DFT results

| Formula | Symmetry | Functional | Energy of mixing from MgZnO2 and MgCdO2 in the Pm structure [meV/atom] |
|---|---|---|---|
| Mg3Zn2CdO6 | Pm | BLYP | 7.736 |